- clean (-111)-oriented monoclinic HfO2 surface, surface O atom (bonded to H and 2 Hf; 0.1 Å above the adsorbate-free surface's top heavy atom) beside reacted benzotriazole (split into C6H4N3 (on Hf) and H (on O)), 0.76 nm⁻² coverage: r2SCAN+rVV10 (remark: other products may be lower) O-H bond distance 0.96 Å, distance from O to its nearest bonded Hf neighbour 2.16 Å, distance from O to its farthest bonded Hf neighbor 2.17 Å